Simulation summary

| formula | symmetry | theory | ΔHf [eV per atom] |
|---|---|---|---|
| InGa5(OH)6F12 | P-3 | r2SCAN | -2.19 |
| Al4Si2C5 | P21/c | r2SCAN | -0.22 |